First-principles data

According to r²SCAN, ZnIr2Sc3 (P4/mmm, No. 123) has a formation energy of -0.92 eV per atom.